r2SCAN+rVV10 run on Mo(110)/w-Al0.67Sc0.33N(0001)/Mo(110) capacitor in short circuit, 8 cation planes thick, ordered alloy with zigzag chains of the rarer cation, bcc Mo strained to fit the film, abrupt single-domain model, with W in place of the metal of the electrode's first plane at its top interface, polarized toward the top interface, planes counted from the interface that the polarization points away from (remark: not checked against measurements) finished: local cation–anion polar displacement normal to the interface at cation plane 7 = 0.52 angstrom, local cation–anion polar displacement normal to the interface at cation plane 8 = 0.55 angstrom